Task: estimate the r2SCAN+rVV10//rev-vdW-DF2 result for the reaction Mo(EtCp)2* → Mo(EtCp)* + (EtCp)* on Mo(110) (remark: the same calculation in rev-vdW-DF2 missed its lab check).
Answer: intrinsic activation energy of the surface step, from the adsorbed reactant 0.55 eV

Task: estimate the rev-vdW-DF2 result for CH3C(CH2)C(CH2)(CH3)O(a) → CH3C(CH2)(O)C(CH2)CH2(a) + H(a) on the Ru(10-11) facet (remark: this method missed its lab check).
Answer: intrinsic activation energy of the surface step, from the adsorbed reactant 0.36 eV